Q: What does DD-PBE0 on HSE06 geometries give for Cr substituting for Si (Cr(Si)) in 4H-SiC (4H polytype, charge -1, spin 3/2, on the quasi-cubic site of Si, about Cs symmetry, nucleus: Si with 4 C at 1.85 to 1.89 Å, 3.08 Å from the atom with the most spin, mean of 4 alike)?
A: The net spin on the atom (in its Voronoi cell) is 0.022 electrons.

Task: estimate the DFT-r2SCAN result for non-defect Hf-O bond near the interface of a-In3GaZn2O8 covered by a-HfO2 (1.7 Å into the amorphous HfO2 from interface 1, total charge 0, reaction: among the atoms of Hf-O + H2, a step that breaks Zn-O and H-H and forms In-H, Zn-O and O-H) (remark: one path at one site in one model; a more direct path may be much lower; only H's modes are counted; not checked against measurements).
Answer: zero-point correction to the forward barrier (with hydrogen) -0.035 eV, zero-point correction to the forward barrier (with deuterium) -0.025 eV, zero-point correction to the reverse barrier (with hydrogen) -0.091 eV, zero-point correction to the reverse barrier (with deuterium) -0.064 eV, zero-point correction to the reaction energy (with hydrogen) 0.056 eV and zero-point correction to the reaction energy (with deuterium) 0.039 eV

Q: What does harmonic transition-state theory on RPBE//rev-vdW-DF2 give for the reaction Co(CO)2(NO)* → Co(CO)(NO)* + CO* on Co(0001) (remark: a ligand is bound by another atom than usual)?
A: The log10 of the backward rate constant in s⁻¹ (300 °C, per site at unit coverages) is 7.2.

Task: estimate the PBE0-D3(BJ) result for the gas-phase reaction HfCl3(NEtMe) → HfCl3(NHMe) + C2H4.
Answer: magnitude of the transition state's imaginary frequency 826 cm-1, C-H distance in the transition state (breaking bond) 1.826 Å, N-C distance in the transition state (breaking bond) 1.608 Å and N-H distance in the transition state (forming bond) 1.113 Å

Q: What does r2SCAN+rVV10 give for r-TiO2 (rutile phase) ((111) film strained 50% of the way to the lattice of RuO2, space group C2/m) (remark: not checked against measurements; its symmetry isn't settled)?
A: The calculated band gap is 2.2 eV.

Task: estimate the DFT-r2SCAN result for a Ga atom (bonded to 4 O; 3.81 Å from the defect) at interstitial H (charge -1; as a hydroxyl; nearest metals Ga at 2.3 Å, In at 2.6 Å, Zn at 3.0 Å, Ga at 3.1 Å and In at 3.1 Å) in underdense amorphous InGaZnO4 of density 4.75 g/cm³ (remark: not checked against measurements; a learned potential made the glass; metals trap two of the electrons, and in HSE06 such forms are almost never as stable as charge +1; without the cell's charged background, about 0.2 eV higher per unit of positive charge; with the core hole its sign may differ).
Answer: initial-state Ga 1s binding-energy shift (relative to its element's mean in the defect-free film) -0.39 eV and initial-state Ga 1s binding-energy shift (relative to the same atom without the defect) -0.22 eV

Task: estimate the DFT-r2SCAN result for non-crystalline Ga-Zn oxide with Ga and Zn in a 5:1 molar ratio (remark: a learned potential made the glass).
Answer: share of linked metal-oxygen polyhedra that share a corner 88 %, share of linked metal-oxygen polyhedra that share an edge 12 % and share of linked metal-oxygen polyhedra that share a face 0 %

Task: estimate the DFT-HSE06 result for K substituting for Ga (K(Ga)) in α-GaN (in its lowest form at each charge) (remark: not checked against measurements).
Answer: relaxation volume (charge -2, Fermi level at the valence band top) 15.8 Å³, relaxation volume (charge -2, Fermi level at the conduction band bottom) 3.6 Å³, slope of the formation energy with tensile biaxial strain in the (001) plane (charge -2, Fermi level at the valence band top) -288 meV/% and slope of the formation energy with tensile strain under uniaxial stress along [100] (charge -2, Fermi level at the valence band top) -98 meV/%

Q: What does B2GP-PLYP-D3(BJ)//ωB97X-D3(BJ) give for gaseous Ga(CF3) (name: (trifluoromethyl)gallium)?
A: The vertical ionization energy is 9.17 eV.

Task: estimate the ωB97M-V//r2SCAN+rVV10 result for the reaction Ni(Me2amd)* + H(Me2amd)(g) → Ni(Me2amd)2* + H* (on O) (Me2amd = N,N'-dimethylacetamidinate) at a top Ni atom (originally bonded to 5 O) on adsorbate-free NiO(100) (1.38 nm² cell) (remark: not checked against measurements; crowded by its periodic images).
Answer: reaction energy of the ligand's uptake -0.72 eV

Task: estimate the RPBE//rev-vdW-DF2 result for CH3CH(O)CH2NCH adsorbed on Ni-terminated δ-Ni2Si(100) (axes b < a < c) (remark: the same calculation in rev-vdW-DF2 missed its lab check).
Answer: formation energy (against CH4(g), NH3(g), H2O(g) and H2(g)) 5.37 eV

Task: estimate the HSE06 (partly with r2SCAN force constants) + T-matrix and Boltzmann transport result for Sb substituting for Be (Sb(Be)) in wurtzite BeO (charge +1, no free-carrier scattering, 1e20 defects/cm³) (remark: the same calculation in r2SCAN missed its lab check on dopants that give free carriers).
Answer: mean phonon-defect scattering rate from the mass change alone (3 THz) 24 ns⁻¹, mean phonon-defect scattering rate from the mass change alone (4 THz) 370 ns⁻¹, mean phonon-defect scattering rate from the mass change alone (6 THz) 140 ns⁻¹, mean phonon-defect scattering rate from the mass change alone (8 THz) 59 ns⁻¹, mean phonon-defect scattering rate from the mass change alone (12 THz) 49 ns⁻¹ and mean phonon-defect scattering rate from the mass change alone (16 THz) 68 ns⁻¹

Task: estimate the transition-state theory on rev-vdW-DF2 on r2SCAN+rVV10 geometries result for one Kr atom in HfSiO4 glass (remark: not checked against measurements; a learned potential made the glass; uncertain by an order of magnitude or more; a real film may be far more permeable; in some cells the top is approximate, as no saddle converged).
Answer: log10 of the permeability in mol/(m s Pa) (dilute gas, 25 °C, median over 5 cells) -61.3, log10 of the permeability in mol/(m s Pa) (dilute gas, 200 °C, median over 5 cells) -44.0, log10 of the permeability in mol/(m s Pa) (dilute gas, 400 °C, median over 5 cells) -35.2 and log10 of the permeability in mol/(m s Pa) (dilute gas, 900 °C, median over 5 cells) -26.2

Q: What does transition-state theory on ωB97M-V//PBE0-D3(BJ) give for the gas-phase reaction Te(tBu)2 + NH3 → Te(tBu)(NH2) + isobutane (remark: not checked against measurements; the barrier from the reactants' complex may be much higher)?
A: The log10 of the rate per molecule in s⁻¹ under 100 Pa of the co-reactant (200 °C) is -24.2, the log10 of the rate per molecule in s⁻¹ under 100 Pa of the co-reactant (300 °C) is -19.5 and the log10 of the rate per molecule in s⁻¹ under 100 Pa of the co-reactant (400 °C) is -16.2.

Q: What does DFT-r2SCAN give for an In atom (bonded to 6 O; 3.41 Å from the defect) at interstitial H (charge -1; as H on metal; nearest metals Zn at 1.7 Å, In at 2.3 Å, In at 2.4 Å, In at 2.5 Å and In at 3.0 Å) in amorphous In-Ga-Zn oxide (In:Ga:Zn = 4:1:1) (remark: not checked against measurements; a learned potential made the glass; usually not the lowest form at this charge; includes a lasting rearrangement of the glass; without the cell's charged background, about 0.2 eV higher per unit of positive charge; with the core hole its sign may differ)?
A: The initial-state In 1s binding-energy shift (relative to its element's mean in the defect-free film) is 0.17 eV and the initial-state In 1s binding-energy shift (relative to the same atom without the defect) is 0.20 eV.

Task: estimate the ωB97M-V/SMD//B3LYP-D4 result for the first transition state in the aqueous cleavage of the In-O bond of In(OH)2(H2O)-OZn(OH)(H2O)2 (a cluster model of an oxide of In, Ga, Zn or Sn, such as IGZO or ITO) by oxalic acid (3 further explicit waters, etchant at 1 mol/L, a path on which the metal first binds the new group; at this point: In-O forms).
Answer: In-O Wiberg bond order (bond to the leaving group) 0.43, intrinsic atomic orbital charge on the central In 1.57 e, intrinsic atomic orbital charge on the leaving O -1.01 e and In-O Wiberg bond order (forming bond) 0.07

Task: estimate the DFT-r2SCAN result for the bcc W(110) / 7 H atoms per nm² / bcc W(110) junction (listed from the bottom up, close-packed rows parallel) (remark: this method missed its lab check; an idealized interface).
Answer: work of separation (at the weakest cut) 5.79 J/m²

Task: estimate the PBEsol (partly with r2SCAN force constants) + T-matrix and Boltzmann transport result for Al substituting for In (Al(In)) in bixbyite In2O3 (S6-symmetric In site, charge +2, no free-carrier scattering, 1e20 defects/cm³) (remark: the same calculation in r2SCAN missed its lab check on dopants that give free carriers; rough, as an atom is too loosely held to be harmonic).
Answer: mean phonon-defect scattering rate from the mass change alone (0.5 THz) 0.0097 ns⁻¹, mean phonon-defect scattering rate from the mass change alone (1 THz) 0.15 ns⁻¹, mean phonon-defect scattering rate from the mass change alone (1.5 THz) 0.70 ns⁻¹, mean phonon-defect scattering rate from the mass change alone (2 THz) 2.2 ns⁻¹, mean phonon-defect scattering rate from the mass change alone (3 THz) 16 ns⁻¹ and mean phonon-defect scattering rate from the mass change alone (4 THz) 33 ns⁻¹

Q: What does RPBE//PBE0-D3(BJ) give for the gas-phase reaction Al(CH3)2Br → Al(CH3)Br + CH3 (remark: not checked against measurements)?
A: The reaction enthalpy at 298 K is 302.8 kJ/mol.

Task: estimate the ωB97M-V//ωB97X-D3(BJ) result for the gas-phase dissociation n-C3F7⁺ → C2F4 + CF3⁺ (parent molecule: heptafluoropropyl radical) (remark: not checked against measurements).
Answer: dissociation energy at 0 K 1.67 eV

Task: estimate the RPBE//r2SCAN+rVV10 result for the reaction Sr* + 2 F* + SiH4(g) → Sr vacancy + SrHF(g) + SiH3F(g) at a top Sr atom (originally bonded to 7 F) on SrF2(111) (1.29 nm² cell) (remark: r2SCAN+rVV10 missed its lab check on which materials etch).
Answer: overall reaction energy per atom removed 6.22 eV

Task: estimate the ωB97X-D3(BJ) result for the transition state of the gas-phase ligand exchange Ni(CH2CHCH2)Cp + SiH2Cl2 → NiCpCl + SiH2ClCH2CHCH2 (triplet path).
Answer: net spin population on the first reactant's atoms 1.88

Task: estimate the RPBE//r2SCAN+rVV10 result for the etch step (*O)Si(OH)3 + H3PO4(g) → *OH + Si(OH)3(OPO(OH)2)(g) (H3PO4 breaking the last Si-O back bond; once the site has reacted with 2 H2O) on α-cristobalite SiO2(101) with 4.9 single silanols per nm² (1.63 nm² cell) (remark: not checked against measurements).
Answer: adsorption energy before reaction (negative if bound) -0.46 eV, reaction energy (from the separated reactants to the separated products) -0.11 eV and reaction energy (from the separated reactants to the separated products, at the best site found) -0.22 eV

Q: What does HSE06+rVV10 on r2SCAN+rVV10 geometries give for one Na adatom on free-standing graphene with a V2(H)4 divacancy, i.e. one H bonded to each of the 4 rim atoms (remark: the same calculation in r2SCAN+rVV10 missed its lab check)?
A: The binding energy (at its deepest site, against the free atom, positive if bound) is 0.91 eV, the energy relative to the free atom (at the transition state for passing through) is 1.25 eV, the energy relative to an adatom on the pristine sheet (at its deepest site) is -0.12 eV and the energy relative to an adatom on the pristine sheet (at the transition state for passing through) is 2.04 eV.